Computed values

Crystal	Symmetry	System	Theory	Remark	Result
tetradymite-type Sb<sub>2</sub>Te<sub>2</sub>Se	-	electrons in the conduction band	r2SCAN with spin–orbit coupling	The undoped crystal's own electrons and holes change the coefficient by 10 μV/K or more up to 10¹⁸ per cm³ at 300 K, up to 10¹⁹ at 600 K and up to 10¹⁹ at 900 K, and the second set's often at heavier doping and lower temperature too. Those values hang on the gap, and on giving electrons and holes the same relaxation time. r2SCAN usually makes a gap too narrow. HSE06 gives these bands a gap of 0.03 eV	Seebeck coefficient at room temperature and a carrier concentration of 1e+18 cm⁻³ -214 uV/K; Seebeck coefficient at room temperature and a carrier concentration of 1e+19 cm⁻³ -120 uV/K; Seebeck coefficient at room temperature and a carrier concentration of 1e+20 cm⁻³ -57 uV/K
Cd<sub>2</sub>Mn<sub>3</sub>O<sub>8</sub>	C2/m, monoclinic	at a temperature of 300 K	r2SCAN+U	-	cutoff frequency for 50% of the phonon heat transport in 100 nm grains 86 cm-1; cutoff frequency for 90% of the phonon heat transport in 100 nm grains 332 cm-1